{"formula": "Co2O9Sr3Ta", "sg": "C2", "xc": "r2SCAN+U", "elastic constant C44 [GPa]": 58.8, "elastic constant C55 [GPa]": 81.7, "elastic constant C66 [GPa]": 62.7, "elastic constant C15 [GPa]": 14.6, "elastic constant C25 [GPa]": 8.8, "elastic constant C35 [GPa]": 5.5}
{"formula": "C32H32CuN2O10", "sg": "P-1", "xc": "r2SCAN+rVV10", "elastic constant C45 [GPa]": -3.5, "elastic constant C46 [GPa]": 2.6, "elastic constant C56 [GPa]": -0.4}
{"formula": "IrNi3V", "sg": "Cm", "xc": "r²SCAN", "elastic constant C11 [GPa]": 391, "elastic constant C12 [GPa]": 220, "elastic constant C13 [GPa]": 154, "elastic constant C22 [GPa]": 331, "elastic constant C23 [GPa]": 195, "elastic constant C33 [GPa]": 372}
{"formula": "SiTe3", "sg": "Pnma", "xc": "r2SCAN+rVV10", "remark": "elastically unstable", "elastic constant C44 [GPa]": 8.5, "elastic constant C55 [GPa]": 10.9, "elastic constant C66 [GPa]": -10.1}